Computed values

[PBEsol] AlGa2Y6(10-10) surface [P-62m, No. 189], 13.5 Å slab: density of electronic states g(E) within roughly 0.2 eV on either side of the Fermi level = 1.336 states/eV per atom
[PBEsol] Zr2Co2Au [P4/mbm], (101) surface, 10.3 Å film: surface energy σ = 2.04 J/m2
[GFN1-xTB (tight binding)] NbW3S6Se2 [P3m1]: density of electronic states g(E) within roughly 0.4 eV on either side of the Fermi level = 0.249 states/eV per atom
[MS1] HfPt2Si2 [I4/mmm, No. 139], neutral missing Hf atom (VHf), cell size N_atoms = 25: density of electronic states g(E) within roughly 0.4 eV on either side of the Fermi level = 0.520 states/eV per atom
[HSE06] CoMoP2(11-20) surface [P63/mmc, No. 194], 8.2 Å slab: computed VBM–CBM gap = 0.00 eV
[r2SCAN+rVV10] AsSe2 [C2/m, No. 12], sheet, 5-layer slab: valence band maximum below the vacuum level = 5.18 eV
[SOGGA] FrAgSnCl4F2 [C2]: mh* (harmonic average over directions) = 3.069 m_0
[r²SCAN] double perovskite strontium copper tungstate: net magnetic moment μ = 0.10 μ_B/atom
[vdW-DF2] Au2NiZn2(001) surface [C2/m, No. 12], 15.9 Å slab (remark: doubtful: it includes the strain energy of another functional's geometry): surface energy σ = 0.22 J/m2
[RS-DDH] orthorhombic lanthanum gallium oxide, Y-for-La substitution (YLa), 1 of 8 replaced: computed largest gap near EF = 5.885 eV, computed E_gap (HOMO-LUMO) = 5.885 eV [experimental value: undoped LaGaO3 (orthorhombic perovskite, Pnma): band gap 4.4 eV]
[HSE12s] ordered WSe0.5Te1.5 [Pmc21, No. 26], sheet, 1-layer (remark: doubtful): valence band maximum below the vacuum level = 4.91 eV
[PBEsol] Al5V(10-10) surface [P6322, No. 182], 12.6 Å slab: surface energy σ = 1.82 J/m2
[PBEsol] CCrFe2Ga [P4/mmm, No. 123], neutral missing Cr atom (VCr), 30-site supercell, all Δμ = 0 relative to the elemental phases: defect formation energy = 1.24 eV
[MS1] Sc5Si2Te [Fmmm, No. 69]: density of electronic states g(E) within roughly 0.4 eV on either side of the Fermi level = 1.097 states/eV per atom
[optB88-vdW] LaLu3O9Y2 [Cm, No. 8], neutral Lu-on-Y antisite (LuY) (site 1 of 2), 30-site supercell, all Δμ = 0 relative to the elemental phases (remark: doubtful: it includes the strain energy of another functional's geometry): defect formation energy = 0.16 eV
[PBEsol+SOC] rock salt neptunium monoantimonide(001) surface, 12.2 Å slab: surface energy σ = 0.83 J/m2
[r²SCAN] CGe3Te4Y8 [R-3m, No. 166], As-for-Ge substitution (AsGe), 1 of 6 replaced: energy of substitution = -1.86 eV
[r²SCAN] As4PSe3Y8 [R-3m, No. 166], neutral missing Y atom (VY) (next to 3 As, 1 P and 2 Se), 32-site supercell, all Δμ = 0 relative to the elemental phases: defect formation energy = 3.42 eV
[PBEsol] ordered SrMg0.5Zn0.5 [R3m, No. 160], Sn-for-Mg substitution (SnMg), 1 of 7 replaced: energy of substitution = -1.40 eV
[HSE06] monazite europium orthophosphate, neutral missing O atom (VO) (site 4 of 4), cell size N_atoms = 24: spin polarization ratio near the Fermi energy = 100 %, total magnetization of the cell = 26 μB
[optB88-vdW] MgPb2Se5Sn2 [Cm, No. 8] (remark: doubtful: it includes the strain energy of another functional's geometry): formation energy = -0.74 eV atom⁻¹
[PBEsol] CrMo(010) surface [Cmmm, No. 65], 8.5 Å slab: mean NN distance = 2.491 Å, geometric slab thickness excluding atomic radii = 6.499 Å, smallest interatomic separation = 2.404 Å
[LDA] TlGaF6 [R-3], Si substituting for Ga, 1 in 4 (remark: doubtful: it includes the strain energy of another functional's geometry): energy of substitution = -2.72 eV
[r2SCAN+D3(BJ)-ATM] In3AlAs2Sb2 [Cm], Ge substituting for Sb (site 1 of 4), 1 in 8 (remark: doubtful: it includes the strain energy of another functional's geometry): energy of substitution = 0.86 eV